Computed values

When an ordered monolayer of the alcohol C8H18O (R-OH → RO* + H*, R = octyl, H* on a surface anion) on clean rutile TiO2 (110) surface (coverage 3.49 molecules nm⁻², 2 per surface cell) is calculated with rev-vdW-DF2 (remark: this kind of calculation missed its lab check; sensitive to the slab's thickness; protons moved, so the layer isn't quite the equation's product), the monolayer thickness (from the uncoated surface's top atom to the molecules', not counting H) is 6.9 Å.
When an ordered monolayer of the silanetriol C6H8O3Si (O-H* + R-Si(OH)3 → O-Si(OH)2R* + H2O, R = phenyl) on 4H-SiC(0001):OH, with a 1:1 ratio of OH to top-layer Si atoms (coverage 4.88 molecules nm⁻², 2 per surface cell) is calculated with rev-vdW-DF2 (remark: this kind of calculation missed its lab check; on the hexagonally stacked one of this polytype's two terraces; the silanes aren't cross-linked), the monolayer thickness (from the uncoated surface's top atom to the molecules', not counting H) is 6.1 Å.
We ran rev-vdW-DF2 on an ordered monolayer of the sulfonic acid C12H26O3S (R-SO3H → RSO3* + H*, R = dodecyl, H* on a surface anion) on bare tetragonal SrTiO3(001), SrO-ended (coverage 3.3 molecules nm⁻², 1 per surface cell) (remark: this kind of calculation missed its lab check) and found that its monolayer thickness (from the uncoated surface's top atom to the molecules', not counting H) is 11.8 Å.
We ran rev-vdW-DF2 on an ordered monolayer of the carboxylic acid C8H8O2 (R-COOH → RCOO* + ½ H2, R = benzyl) on bare Ta(110) (5.21 molecules per nm², 2 per cell) (remark: this kind of calculation missed its lab check; a carboxylate has bent over, and binds through its carbon too) and found that its monolayer thickness (from the uncoated surface's top atom to the molecules', not counting H) is 7.1 Å.
When an ordered monolayer of the alcohol C10H5F17O (R-OH → RO* + ½ H2, R = 1H,1H,2H,2H-perfluorodecyl) on bare Al(111) (2.42 molecules per nm², 1 per cell) is calculated with rev-vdW-DF2 (remark: this kind of calculation missed its lab check), the monolayer thickness (from the uncoated surface's top atom to the molecules', not counting H) is 10.5 Å.
When an ordered monolayer of the thiol C10H5F17S (R-SH → RS* + H*, R = 1H,1H,2H,2H-perfluorodecyl, H* on a surface anion) on bare β-Ga2O3(010) (2.91 molecules per nm², 2 per cell) is calculated with rev-vdW-DF2 (remark: this kind of calculation missed its lab check), the monolayer thickness (from the uncoated surface's top atom to the molecules', not counting H) is 12.1 Å.
When an ordered monolayer of the phosphonic acid C4H11O3P (R-PO(OH)2 → RPO3H* + H*, R = butyl, H* on a surface anion) on adsorbate-free MgO(100) (coverage 4.55 molecules nm⁻², 2 per surface cell) is calculated with rev-vdW-DF2 (remark: this kind of calculation missed its lab check; protons moved, so the layer isn't quite the equation's product; the molecules pull a cation off the surface, and may etch it), the monolayer thickness (from the uncoated surface's top atom to the molecules', not counting H) is 7.4 Å.
We ran rev-vdW-DF2 on an ordered monolayer of the amine C12H27N (R-NH2 → RNH2*, R = dodecyl) on bare monoclinic ZrO2(001) (3.73 molecules per nm², 1 per cell) (remark: this kind of calculation missed its lab check) and found that its monolayer thickness (from the uncoated surface's top atom to the molecules', not counting H) is 11.1 Å.
We ran rev-vdW-DF2 on an ordered monolayer of the carboxylic acid C9H18O2 (R-COOH → RCOO* + ½ H2, R = octyl) on adsorbate-free ZrN(100) (coverage 3.82 molecules nm⁻², 2 per surface cell) (remark: this kind of calculation missed its lab check) and found that its monolayer thickness (from the uncoated surface's top atom to the molecules', not counting H) is 9.9 Å.
We ran rev-vdW-DF2 on an ordered monolayer of the phosphonic acid C12H27O3P (R-PO(OH)2 → RPO3H* + H*, R = dodecyl, H* on a surface anion) on bare RuO2(110) (2.55 molecules per nm², 1 per cell) (remark: this kind of calculation missed its lab check; r2SCAN+rVV10's magnetism here may be an artefact; without spin, though the layer may be magnetic) and found that its monolayer thickness (from the uncoated surface's top atom to the molecules', not counting H) is 9.0 Å.
When an ordered monolayer of the thiol C4H10S (R-SH → RS* + ½ H2, R = butyl) on bare Re(0001) (5.08 molecules per nm², 1 per cell) is calculated with rev-vdW-DF2 (remark: this kind of calculation missed its lab check), the monolayer thickness (from the uncoated surface's top atom to the molecules', not counting H) is 7.0 Å.
When an ordered monolayer of the alcohol C10H5F17O (R-OH → RO* + ½ H2, R = 1H,1H,2H,2H-perfluorodecyl) on adsorbate-free TiN(100) (coverage 3.2 molecules nm⁻², 2 per surface cell) is calculated with rev-vdW-DF2 (remark: this kind of calculation missed its lab check), the monolayer thickness (from the uncoated surface's top atom to the molecules', not counting H) is 13.2 Å.
When an ordered monolayer of the phosphonic acid C12H27O3P (R-PO(OH)2 → RPO3* + H2, R = dodecyl) on adsorbate-free NiAl(110) (coverage 4.33 molecules nm⁻², 1 per surface cell) is calculated with rev-vdW-DF2 (remark: this kind of calculation missed its lab check), the monolayer thickness (from the uncoated surface's top atom to the molecules', not counting H) is 14.4 Å.
We ran rev-vdW-DF2 on an ordered monolayer of the thiol C11H22S (R-SH → RS* + ½ H2, R = undec-10-enyl) on clean Co(0001) single-crystal surface (coverage 4.76 molecules nm⁻², 1 per surface cell) (remark: this kind of calculation missed its lab check) and found that its monolayer thickness (from the uncoated surface's top atom to the molecules', not counting H) is 13.4 Å.
We ran rev-vdW-DF2 on an ordered monolayer of the phosphonic acid C12H27O3P (R-PO(OH)2 → RPO3H* + ½ H2, R = dodecyl) on clean Ti(0001) single-crystal surface (coverage 4.49 molecules nm⁻², 1 per surface cell) (remark: this kind of calculation missed its lab check; r2SCAN+rVV10's magnetism here may be an artefact; without spin, though the layer may be magnetic) and found that its monolayer thickness (from the uncoated surface's top atom to the molecules', not counting H) is 15.4 Å.
We ran rev-vdW-DF2 on an ordered monolayer of the amine C8H19N (R-NH2 → RNH2*, R = octyl) on bare rutile GeO2(110) (2.8 molecules per nm², 1 per cell) (remark: this kind of calculation missed its lab check; sensitive to the slab's thickness) and found that its monolayer thickness (from the uncoated surface's top atom to the molecules', not counting H) is 5.9 Å.
We ran rev-vdW-DF2 on an ordered monolayer of the amine C6H7N (R-NH2 → RNH2*, R = phenyl) on clean α-Al2O3(1-102) surface (coverage 2.74 molecules nm⁻², 2 per surface cell) (remark: this kind of calculation missed its lab check) and found that its monolayer thickness (from the uncoated surface's top atom to the molecules', not counting H) is 4.4 Å.
When an ordered monolayer of the sulfonic acid C6H6O3S (R-SO3H → RSO3* + H*, R = phenyl, H* on a surface anion) on bare monoclinic HfO2(001) (2.53 molecules per nm², 2 per cell) is calculated with rev-vdW-DF2 (remark: this kind of calculation missed its lab check; includes a rearrangement of the surface), the monolayer thickness (from the uncoated surface's top atom to the molecules', not counting H) is 4.2 Å.
When an ordered monolayer of the phosphonic acid C10H6F17O3P (R-PO(OH)2 → RPO3H* + ½ H2, R = 1H,1H,2H,2H-perfluorodecyl) on clean Pt(111) single-crystal surface (coverage 2.5 molecules nm⁻², 1 per surface cell) is calculated with rev-vdW-DF2 (remark: this kind of calculation missed its lab check), the monolayer thickness (from the uncoated surface's top atom to the molecules', not counting H) is 11.8 Å.